Calculated properties

We ran r2SCAN+rVV10 on Fm-3m HfN(100) on I4/mmm K2UO4(001) (remark: this method failed a lab check: work of separation) and found that its ideal work of separation is 1.84 J/m2.
We ran r2SCAN+rVV10 on fluorite-type PtIn2(111) on top of trigonal titanium disulfide (0001) (remark: this method failed a lab check: work of separation) and found that its ideal work of separation is 0.868 J/m2.
We ran r2SCAN+rVV10 on fcc silver(111) on top of tetragonal Ti3Ge(110) and found that its ideal work of separation is 2.30 J/m2, its minimum interfacial distance is 2.72 angstrom and its Φ(film) − Φ(substrate) is 0.708 eV.
When monoclinic molybdenum dioxide (010) on top of titanium disilicide (001) [Fddd], fit 2 is calculated with r2SCAN+rVV10, the ideal work of separation is 2.35 J/m2, the minimum interfacial distance is 1.68 angstrom and the Φ(film) − Φ(substrate) is 2.52 eV.
When rhombohedral KSmS2(0001) on top of hexagonal molybdenum ditelluride (0001) is calculated with r2SCAN+rVV10, the ideal work of separation is 0.212 J/m2, the minimum interfacial distance is 3.45 angstrom and the interface dipole potential step ΔV is -1.88 eV.
We ran r2SCAN+rVV10 on Fm-3m Na2O(111) on I41/amd HfSiO4(100) and found that its ideal work of separation is 0.886 J/m2, its minimum interfacial distance is 1.88 angstrom and its interface dipole potential step ΔV is -2.75 eV.
We ran r2SCAN+rVV10 on tetragonal Ta3B2(100) on top of fcc copper(111) and found that its ideal work of separation is 3.60 J/m2, its minimum interfacial distance is 2.13 angstrom and its Φ(film) − Φ(substrate) is -0.643 eV.
We ran r2SCAN+rVV10 on P42/mnm SnO2(110) on Pm-3m Na3OCl(110), fit 2 and found that its ideal work of separation is 0.662 J/m2, its minimum interfacial distance is 2.26 angstrom and its interface dipole potential step ΔV is 2.65 eV.